First-principles data

rev-vdW-DF2 predicts that solid Ga2(C5H9O2)2(C4H9)4 (C5H9O2 has SMILES [O-]CC1CCCO1, C4H9 has SMILES [CH2-]C(C)C) (molecular crystal, P1̄, Z = 1 per primitive cell, hypothetical packing taken from the Al analogue) has a mean Ga–O bond distance of 2.203 Å, a mean Ga–C bond distance of 1.987 Å, a shortest intermolecular H···H distance of 2.10 Å, a shortest non-bonded C...H distance between molecules of 2.92 Å and a shortest non-bonded O...H distance between molecules of 2.83 Å.